compound; symmetry; method; net magnetization [μB per atom]
K4 O12 Sb3 V1; R-3m, No. 166; r²SCAN; 0.00
Co1 Zr3; Cmcm, No. 63; PBE; 0.00
Sr2CuFeN2; P42/mnm; r²SCAN; 0.00
Mo1 O4 Sr2; I4/mmm, No. 139; r2SCAN+U; 0.00